DFT results

When an O atom (bonded to 1 In and 2 Ga; to 1 In and 3 Ga without the defect; 2.86 Å from the defect) at an O vacancy holding one H (charge +1; as H on metal; the missing O was bonded to 1 In, 1 Ga and 1 Zn; nearest metals Ga at 1.9 Å, In at 2.2 Å, Zn at 2.2 Å, Ga at 3.4 Å and Ga at 3.6 Å) in amorphous indium gallium zinc oxide with an atomic ratio of In:Ga:Zn = 1:4:1 is calculated with r2SCAN (remark: such values missed their lab check; a learned potential made the glass), the quadrupole coupling C_Q of ¹⁷O is 3.33 MHz and the field-gradient asymmetry η is 0.17.

When H transfer to the surface (SiH2Cl2* → SiHCl2* + H*) on the Si-terminated CoSi2(111) slab with a preadsorbed Cl layer of 9.0 atoms nm⁻² (periodic surface cell of 1.12 square nanometres) is calculated with optB88-vdW//rev-vdW-DF2 (remark: the same calculation in rev-vdW-DF2 missed its lab check on clean surfaces' barriers; the surface itself rearranges; the layer rearranges into a higher form than its reference, and a lower one may exist; may include a further rebuilding of the surface; a lower path may have been missed), the activation barrier from the adsorbed reactant is 2.01 eV, the reverse activation barrier from the separately adsorbed products is 0.90 eV and the energy of the transition state relative to the gas-phase reactant is 1.63 eV.

When the Ta-La pair (Ta_Hf–La_Hf) in HZO (HfZrO4) (space group Pc, monoclinic) (polar orthorhombic phase, Hf and Zr in alternate (001) planes, charge +1, spin 1/2, about C1 symmetry, nucleus: Ta with 7 O at 1.87 to 2.27 Å, part of the defect, 3.75 Å from the atom with the most spin) is calculated with PBEsol on HSE06 geometries (remark: transition-metal guests' couplings missed their lab check; a lower, rearranged state exists; the PAW potential made test molecules' isotropic parts too large; the isotropic part lacks core polarization), the isotropic ¹⁸¹Ta hyperfine coupling a is -0.50 MHz.

We ran r2SCAN with HSE06 band edges on vanadium substituting for Zn in MgZn3Se4 (space group P-43m, cubic) (atomically ordered alloy) (remark: a further charge may be stable; this method missed its lab check) and found that its highest stable charge is 1 e and its lowest stable charge is 0.00 e.